1. Al2Mo3O12 (R-3c): r2SCAN+U magnetic moment 0.00 μB/atom